Calculations on CaPtN [P42/mmc, no. 131] with r2SCAN yield a daylight through a 10 nm film of 57 %.

With r²SCAN+rVV10 shifted to the HSE06 gap, we obtain for C16H13BrO2 [P21, no. 4] a Abbe number of 9.7.

With r²SCAN with HSE06 band edges, we obtain for a Ta antisite on the Ga site (Ta(Ga)) in SrGaTaO5 [C2/c, no. 15] (growth conditions giving the lowest defect formation energy) (remark: further charges may be stable) a formation energy with Fermi level in mid gap of -0.86 eV.

Calculations on the 189Os Mössbauer spectrum of LaNb2Os2 [I4/mmm, no. 139] with r2SCAN yield a quadrupole coupling (Os) of -17.39 mm/s, a field gradient Vzz (Os) of -24.4 ×10²¹ V/m² and a field gradient's asymmetry (Os) of 0.00.